First-principles data

HSE06 gives a Pt atom occupying a Ga lattice site in ZnInGaO4 (space group R3m, #160) (ordered model, charge -1, Pt relaxed off the site) (remark: its small supercell probably lowers the symmetry) a length of each of the 2 shortest Pt–O contacts, counting neighbors of Pt and of its unrelaxed position of 2.00 angstrom, a Pt–O stretching force constant for the 2 nearest O atoms among the neighbors of Pt and of its initial site of 14.3 eV/Å², a Pt–O distance (3rd to 4th nearest O among the neighbors of Pt and of its initial site) of 2.03 angstrom, a Pt–O bond-stretching force constant (3rd to 4th closest O atoms among the neighbours of Pt and of its original site) of 11.3 eV/Å², a d(Pt–O) for the 5th closest O atom among the neighbours of Pt and of its initial site of 2.61 angstrom and a radial force constant for the 5th shortest Pt–O contact (counting O atoms neighbouring Pt or its unrelaxed site) of 1.3 eV/Å².